DFT results

Calculations on CoNi$_{3}$Ag$_{2}$ (P2/m) with MACE-MPA-0 (machine-learned potential) (remark: without LO-TO splitting) yield a highest phonon wavenumber at q = 0 (without LO–TO splitting) of 236 cm⁻¹.